According to DFT-r2SCAN, a substitutional C impurity at the S site (C_S) (4-fold site) in tetragonal potassium copper sulfide KCu4S3 (P4/mmm) (1 of 12 replaced) has a substitution energy of 4.23 eV.
According to SevenNet-0 (machine-learned potential), a substitutional Sb impurity at the Mo site (Sb_Mo) in rhombohedral Re3MoS4Te4 (R3m) (1 of 4 replaced) has a substitution energy of 2.50 eV.
At the DFT-PBE level, a substitutional Sn impurity at the In site (Sn_In) in trigonal ordered In0.5Al0.5P0.5Sb0.5 (P3m1) (1 of 9 replaced) shows a substitution energy of 0.64 eV.
At the DFT-r2SCAN level, Ge substituting for Ga in InGaZnO4 (R3m) (1 in 4) shows a substitution energy of 2.13 eV.
According to PET-OMat-S (machine-learned potential), a substitutional Y impurity at the Ta site (Y_Ta) in a sheet of tantalum tin sulfide TaSnS4 (1 of 6 replaced) has a substitution energy of -1.89 eV.
At the PET-MAD-S 1.6 (machine-learned potential) level, Cl substituting for Se (next to 2 Sn and 1 Ti) in TiSn3S6Se2 (Cm) (1 in 4) shows a substitution energy of -1.28 eV.
According to DFT (LDA), a substitutional Nb impurity at the Ti site (Nb_Ti) in trigonal hafnium titanium carbide Hf2TiC3 (P-3m1) (1 of 4 replaced) (remark: doubtful: it includes the strain energy of another functional's geometry) has a substitution energy of 0.06 eV.
At the DFT (LDA) level, Zn substituting for Ni in Ni2B (I4/mcm) (1 in 16) (remark: doubtful: it includes the strain energy of another functional's geometry) shows a substitution energy of 0.54 eV.
At the DFT-PBEsol level, Ta substituting for W in WO3 (P4/nmm) (under -1% of biaxial strain in the (001) plane, 1 in 8) shows a substitution energy of -0.41 eV.
At the DFT (LDA) level, P substituting for S in rock-salt SrS (Fm-3m) (1 in 27) (remark: doubtful: it includes the strain energy of another functional's geometry) shows a substitution energy of 4.03 eV.
According to WC, Rh substituting for Pd in PdSe2 (Pa-3) (1 in 8) (remark: doubtful: it includes the strain energy of another functional's geometry) has a substitution energy of -0.45 eV.
At the DFT (LDA) level, a substitutional Ge impurity at the Al site (Ge_Al) (site 2 of 4) in monoclinic Al7P3As4 (C2) (1 of 14 replaced) (remark: doubtful: it includes the strain energy of another functional's geometry) shows a substitution energy of 1.94 eV.
At the PET-OMat-S (machine-learned potential) level, a substitutional Bi impurity at the Cd site (Bi_Cd) in defect chalcopyrite Al2CdSe4 (I-4) (1 of 5 replaced) shows a substitution energy of 1.79 eV.
At the DFT (LDA) level, a substitutional Co impurity at the Ni site (Co_Ni) (16-fold site) in cubic Zr-Ni compound ZrNi5 (F-43m) (1 of 20 replaced) shows a substitution energy of 0.51 eV.
According to DFT-PBEsol, Ga substituting for Si in FeB-type TiSi (Pnma) (1 in 16) has a substitution energy of 0.68 eV.
According to DFT (LDA), a substitutional P impurity at the Se site (P_Se) in zinc-blende CdSe (F-43m) (1 of 16 replaced) has a substitution energy of 1.87 eV.